* NC–Si–S–Si–Cl surface dimer under +1.5% strain: DFT-PBE strain and steric energy 1.11 eV per dimer
* surface with H2N–Si(CH2)–Si–Cl dimers under +1.5% strain: DFT-PBE strain and steric energy 1.05 eV per dimer, ionization energy (IE) 4.25 eV
* Br–Si–O–Si–NH2 dimers: DFT-PBE strain and steric energy 0.18 eV per dimer, ionization energy (IE) 4.84 eV